compound; space group; case; functional; remark; net magnetic moment μ [μB/atom]
Mn3CoSi; P213, cubic; -; HSE; -; 2.4
Mn4IrPt3Sn4; P-43m, cubic; -; optB88-vdW; -; 1.2
Pt4Ni3Ga; I4/mmm, tetragonal; (100) face, d_slab = 9.6 Å; r²SCAN; -; 0.5
Pt5Ni4; -; (001)-oriented slab, ~8 Å slab cut parallel to {210} of the cubic parent structure, with Ir occupying the outermost Ni sites; MVS; -; 0.1
CoCu3; P-6m2, hexagonal; (11-20) face, d_slab = 7.5 Å; GGA-PBEsol; -; 0.4
Ti2CrCN2; Immm, orthorhombic; (010) face, d_slab = 8.3 Å; r2SCAN+rVV10; -; 0.5
Sc6IrCo5; Cmmm, orthorhombic; (010) face, d_slab = 13.1 Å; vdW-DF-cx; -; 0.1
VInF3; C2/m; -; r²SCAN; -; 0.5
Fe4CoAl2; R-3m; -; vdW-DF2; -; 1.2
IrCoAl2; -; (110)-oriented slab, ~10 Å thick, outermost Al replaced by Cu; GGA-PBEsol; -; 0.1
MnSi2; -; (001) film, about 15 Å thick; r²SCAN; -; 0.6
EuHg3; -; (0001)-oriented slab, ~8 Å thick, outermost Eu replaced by La; HSE; -; 0.6
MnAu2Sn6; Immm; (110) surface, 11.1 Å film; r²SCAN; -; 0.4
WVO4; Pbcn; (010) surface, 16.6 Å film; r²SCAN; "not the ground state; doubtful: the cells may be in different spin or electronic states, so their differences needn't come from the stated change"; 0.4
Sc3RuCo2Sn3; P-62m, hexagonal; (10-10) face, d_slab = 19.2 Å; vdW-DF2; -; 0.0
neptunium monotelluride; Pm-3m, cubic; (110) face, d_slab = 7.8 Å; r²SCAN; -; 2.4
Cu2MnSiS4; I-42m; -; BEEF-vdW; -; 0.6
VCr2CoRh4; I4/mmm; -; GGA-PBEsol; doubtful; 0.2
MgMnGe; P4/nmm, tetragonal; (100) face, d_slab = 5.7 Å; r2SCAN+rVV10; -; 1.1
SrLaCoH6; F-43m, cubic; -; rMS-RPBEl; -; 0.2
YHf4Co5; P4/mmm, tetragonal; (110) face, d_slab = 8.9 Å; GGA-PBEsol; -; 0.0
NpCuPO; P4/nmm, tetragonal; -; PBEsol+U+D3(BJ); -; 0.8
Li3CeSb2; P-3m1; (10-10) surface, 11.8 Å film; PBEsol+SOC; -; 0.2
brucite-type H2CoO2; -; two-dimensional crystal, 3 ML; r2SCAN+rVV10; -; 0.6